Q: What does DFT-HSE06 give for Lu2SbPO8 [P-42m, no. 111]?
A: The theoretical band-gap energy is 4.71 eV.

Task: estimate the HSE12 result for Bi4Sb2Se9 [P-1] (remark: doubtful: it includes the strain energy of another functional's geometry).
Answer: mixing enthalpy with respect to R-3m Bi2Se3 and R-3m Sb2Se3 -6.101 meV per atom

Q: What does DFT-r2SCAN give for Lu4SnGeTe2 [I-4]?
A: The E_f is -0.64 eV per atom.

Task: estimate the SCAN+rVV10 result for ZnNaKO2(001) [C2/c, no. 15] (thickness t = 8.9 Å).
Answer: theoretical smallest valence-to-conduction band gap at the same k-point 2.044 eV